| Crystal | Space group | System | Theory | Remark | Result | expt. |
|---|---|---|---|---|---|---|
| 3R-MoS2 | R3m | sheet, 2 layers | PBE+D3(BJ) | doubtful | electron affinity (EA) 4.24 eV | MoS2 (P63/mmc): electron affinity = 4 eV |
| Ga₄In₂P₃As₃ | P3m1, No. 156 | magnesium-for-indium substitution (Mg_In) (next to 4 As), site fraction 1/6 | DFT-PBE | - | calculated gap between the highest occupied and lowest unoccupied levels 0.000 eV | - |
| AlTa₃C₂ MAX phase | - | zinc-for-aluminum substitution (Zn_Al), 25% Zn doping | DFT (LDA) | - | mean density of states in a window of roughly ±0.4 eV centred on EF 0.288 states/eV per atom | - |
| MgBaGe | P4/nmm, No. 129 | (100) surface, 9.3 Å slab | DFT-PBE | - | mean density of states in a window of roughly ±0.2 eV centred on EF 0.281 states/eV per atom | - |
| BiLaNaI | P4/mmm, No. 123 | neutral iodine vacancy (V_I), 32-atom host supercell, chemical potentials taken from the elemental phases | MACE-MPA-0+D3(BJ) (machine-learned potential) | - | defect formation energy 3.67 eV | - |
| Ge3SiO8 | Pmmm | Bi substituting for Ge (site 1 of 3), 1 in 9 | DFT-PBE | - | calculated maximum gap around the Fermi energy 0.417 eV; calculated gap between the highest occupied and lowest unoccupied levels 0.000 eV | - |
| SnCsBr₃ | R-3m, No. 166 | - | DFT (LDA) | - | calculated VBM–CBM gap 0.57 eV | - |
| 1T-TaSe₂ | P-3m1, No. 164 | aluminum-for-tantalum substitution (Al_Ta), 25% Al-doped, under -3% (0001) epitaxial strain | DFT-PBE | - | mean density of states in a window of roughly ±0.4 eV centred on EF 0.302 states/eV per atom | - |
| Ti₃W₃Zr₂Si₈ | Pmm2, No. 25 | - | WC | doubtful: it includes the strain energy of another functional's geometry | ΔHf -0.37 eV per atom | - |
| In2GaAlO6 | P-6m2 | neutral O vacancy (next to 1 Al), 30-atom cell | HSE06@PBE | - | calculated maximum gap around the Fermi energy 1.828 eV; calculated gap between the highest occupied and lowest unoccupied levels 1.185 eV | - |
| MoWS₂Te₂ | P3m1, No. 156 | neutral antisite molybdenum on the tellurium sublattice (Mo_Te) (next to 3 Mo), periodic cell with 24 atoms | DFT-PBE | - | net spin magnetisation per cell 2 Bohr magnetons; largest atomic spin magnetic moment 1.948 Bohr magnetons | - |
| FeRh2Ni | P-6m2 | (11-20) surface, 3.9 Å film | DFT-PBEsol | doubtful | WF 4.56 eV | - |
| Zr3CN2 | P21/m | - | revTPSS | - | mean density of states in a window of roughly ±0.4 eV centred on EF 0.286 states/eV per atom | - |
| SnSi5 | P3m1 | (11-20) surface, 7.9 Å film, hydrogen-capped | HSEsol | - | electron affinity (EA) 3.37 eV | - |
| AuPt | P4/mmm, No. 123 | - | DFT-PBE | - | incompressibility 189 GPa | - |
| GaInCdSe₄ | I-4, No. 82 | neutral hydrogen interstitial (Hᵢ), 35-atom host supercell, chemical potentials taken from the elemental phases | DFT (r2SCAN) | doubtful | defect formation energy 1.74 eV | - |
| Pd3P2S8 | P-3m1 | - | PET-OMAD-S (machine-learned potential) | doubtful: it includes the strain energy of another functional's geometry | ΔHf -0.34 eV per atom | - |
| PdK₂BrCl₃ | Amm2, No. 38 | - | DFT-PBE | doubtful: it includes the strain energy of another functional's geometry | mixing enthalpy with respect to P4/mmm K₂PdCl₄ and P4/mmm K₂PdBr₄ 0.923 meV atom⁻¹ | - |
| NiO | Fm-3m | Cr substituting for Ni, 1 in 16 | DFT-PBE | not the ground state | mean density of states in a window of roughly ±0.4 eV centred on EF 0.499 states/eV per atom; spin polarisation of the electronic states near the Fermi level -24.91 %; net spin magnetisation per cell 30.36 Bohr magnetons; largest atomic spin magnetic moment 2.873 Bohr magnetons | - |
| PtPdSi2 | Pmn21 | (100) surface, 3.6 Å film | DFT-PBE | - | mean density of states in a window of roughly ±0.4 eV centred on EF 0.559 states/eV per atom | - |
| AgCaP | P-62m, No. 189 | - | SevenNet-0 (machine-learned potential) | - | Voigt–Reuss–Hill shear modulus 23.30 GPa; Hill Young's modulus EH 62.74 GPa; C11 100.8 GPa; C12 53.09 GPa; C13 49.48 GPa; C33 106.6 GPa | - |
| Sn₃Si₄Ge₇ | Cm, No. 8 | - | DFT-PBEsol | - | ΔHf 0.06 eV per atom | - |
| ordered K₀.₇₅Rb₀.₂₅H | Pm-3m, No. 221 | - | DFT-PBE | - | directionally averaged hole effective mass (harmonic mean) 1.075 m_0; Voigt–Reuss–Hill shear modulus 10.17 GPa; Hill Young's modulus EH 24.42 GPa; max. Γ phonon freq. (computed cell) 642.6 cm⁻¹; mixing enthalpy with respect to Fm-3m RbH and Fm-3m KH 7.069 meV atom⁻¹; ν (Hill average) 0.201 | - |
| Pt₂S₂SeTe | P3m1, No. 156 | - | DFT-PBE | doubtful: it includes the strain energy of another functional's geometry | ΔHf -0.26 eV per atom | - |